crystal  space group  method  atomic volume [Å3/atom]
Ge₂Sb₂Se₅  P-3m1  r2SCAN+D4  25.0